second transition state for Sc–O bond cleavage in Sc(OH)F(H2O)-OSc(OH)2(H2O) (Sc2O3 cluster model) by H3PO4 in aqueous solution, 3 further explicit waters, etchant at 1 mol/L, a path on which the metal first binds the new group; at this point: Sc-O forms by B3LYP-D4/C-PCM => distance between the central Sc and the leaving O 2.107 Å, unsigned wavenumber of the imaginary mode 61 cm^-1, Sc···O distance for the bond being formed 3.023 Å, angle θ between the incipient bond and the bond to the leaving group (LG) 84 °